Simulation summary

| formula | symmetry | theory | Js [T] | spin polarization at the Fermi level [%] |
|---|---|---|---|---|
| La7 Rh2 Te2 | Cm | r2SCAN meta-GGA | 0.008 | -13 |